First-principles data

β-Si₃N₄(101̄0) termination carrying 4.5 NH₂ + 4.5 NH per nm², Hf atom (in C6H18HfN3; bonded to 3 N, and to 2 N of the surface) of the adsorbed product of the step N-H* + Hf(NMe2)4 → N-Hf(NMe2)3* + HNMe2, surface coverage 0.76 nm⁻²
functional: PBEsol ΔSCF on r2SCAN+rVV10 geometries
remark: not checked against measurements; the product may have lower forms; less sure for a transition metal in a compound
Hf 4f7/2 binding energy shift relative to Hf bonded to 4 N in gas-phase Hf(NMe2)4: -0.98 eV

a-SiO₂ (4.1 OH/nm²), Hf atom (in Cl3Hf; bonded to 3 Cl, and to 2 O of the surface) of the adsorbed product of the step O-H* + HfCl4 → O-HfCl3* + HCl, surface coverage 0.69 nm⁻²
functional: PBEsol ΔSCF on r2SCAN+rVV10 geometries
remark: not checked against measurements; one small patch, and a learned potential made the glass; the surface is metastable, as it has a lower form; the product may have lower forms; less sure for a transition metal in a compound
hafnium 4f7/2 core-electron binding energy shift (ΔCEBE) from Hf bonded to 4 Cl in gaseous HfCl₄: -1.10 eV

OH-terminated m-HfO₂(1̄11) (terminal OH: 2.3 nm⁻², bridging OH: 2.3 nm⁻²), Hf atom (in Cl2Hf; bonded to 2 Cl, and to 2 O of the surface) of the adsorbed product of the step O-H* + O-HfCl3* → (O)2HfCl2* + HCl (earlier: HfCl4 binds at O-H and loses Cl as HCl), surface coverage 0.76 nm⁻²
functional: HSE06 ΔSCF on r2SCAN+rVV10 geometries
remark: not checked against measurements; the product may have lower forms; less sure for a transition metal in a compound
hafnium 4f7/2 core-electron binding energy shift (ΔCEBE) from Hf bonded to 4 Cl in gaseous HfCl₄: -2.51 eV

gaseous tetraisopropoxohafnium (Hf(OiPr)4), Hf atom (bonded to 4 O), isolated molecule
functional: r2SCAN ΔSCF on r2SCAN+rVV10 geometries
remark: its lab check passed, but lacked some of these elements; less sure for a transition metal in a compound
hafnium 4f7/2 core-electron binding energy shift (ΔCEBE) from Hf bonded to 4 Cl in gaseous HfCl₄: -3.06 eV
Hf 4f7/2 XPS shift due to initial-state effects, relative to Hf with 4 bonded Cl neighbors in HfCl₄ vapor: -3.10 eV
core-hole screening part of the Hf 4f7/2 CLS relative to Hf coordinated to 4 Cl in an isolated HfCl₄ molecule: 0.04 eV

surface-hydroxylated m-ZrO₂(1̄11) (4.5 OH_br/nm²), Hf atom (in Cl3Hf; bonded to 3 Cl, and to 3 O of the surface) of the adsorbed product of the step O-H* + HfCl4 → O-HfCl3* + HCl, surface coverage 0.75 nm⁻²
functional: r2SCAN ΔSCF on r2SCAN+rVV10 geometries
remark: not checked against measurements; the product may have lower forms; less sure for a transition metal in a compound
hafnium 4f7/2 core-electron binding energy shift (ΔCEBE) from Hf bonded to 4 Cl in gaseous HfCl₄: -2.90 eV
Hf 4f7/2 XPS shift due to initial-state effects, relative to Hf with 4 bonded Cl neighbors in HfCl₄ vapor: -1.66 eV
core-hole screening part of the Hf 4f7/2 CLS relative to Hf coordinated to 4 Cl in an isolated HfCl₄ molecule: -1.24 eV

(0001)-oriented α-Al₂O₃ with its surface hydroxylated to 15.3 bridging OH per nm², Hf atom (in HfI3; bonded to 3 I, and to 3 O of the surface) of the adsorbed product of the step O-H* + HfI4 → O-HfI3* + HI, surface coverage 0.73 nm⁻²
functional: r2SCAN ΔSCF on r2SCAN+rVV10 geometries
remark: not checked against measurements; the product may have lower forms; less sure for a transition metal in a compound
hafnium 4f7/2 core-electron binding energy shift (ΔCEBE) from Hf bonded to 4 I in gaseous HfI₄: -2.44 eV
Hf 4f7/2 XPS shift due to initial-state effects, relative to Hf with 4 bonded I neighbors in HfI₄ vapor: -1.95 eV
core-hole screening part of the Hf 4f7/2 CLS relative to Hf coordinated to 4 I in an isolated HfI₄ molecule: -0.49 eV

pristine C54 TiSi₂(001), Hf atom (bonded to 4 I, and to 2 Si and 2 Ti of the surface) of intact adsorbed HfI4, surface coverage 0.64 nm⁻²
functional: PBEsol ΔSCF on r2SCAN+rVV10 geometries
remark: not checked against measurements; the thin slab distorts; the surface is metastable, as it has a lower form; less sure for a transition metal in a compound
Hf 4f7/2 binding energy shift relative to Hf bonded to 4 I in gas-phase HfI₄, with the work function of the adsorbate-free surface added: -4.08 eV

clean GaAs(110), Hf atom (in Cl3Hf; bonded to 3 Cl, and to As of the surface) of the adsorbed product of the step HfCl4 → HfCl3* + Cl*, surface coverage 0.74 nm⁻²
functional: HSE06 ΔSCF on r2SCAN+rVV10 geometries
remark: not checked against measurements; the product may have lower forms; less sure, as electrons probably drifted into a level that the hole pulls down; less sure for a transition metal in a compound
hafnium 4f7/2 core-electron binding energy shift (ΔCEBE) from Hf bonded to 4 Cl in gaseous HfCl₄: -2.09 eV